Simulation summary

hawleyite (cadmium monosulfide) by r2SCAN with spin-orbit coupling → split-off energy of the valence edge in r2SCAN 0.038 eV, spin splitting at the valence edge in r2SCAN 0.000 meV, spin splitting at the conduction edge in r2SCAN 0.000 meV, linear coefficient of the conduction edge's spin splitting in r2SCAN 0.00 eV Å, share of Rashba's pattern in the conduction edge's spins in r2SCAN 0.00 %
mercury zinc telluride (HgZn$_2$Te$_3$) (Cc) by r2SCAN with spin-orbit coupling → split-off energy of the valence edge in r2SCAN 0.828 eV, spin splitting at the valence edge in r2SCAN 0.000 meV, linear coefficient of the valence edge's spin splitting in r2SCAN 0.03 eV Å, share of Rashba's pattern in the valence edge's spins in r2SCAN 0.00 %, spin splitting at the conduction edge in r2SCAN 0.000 meV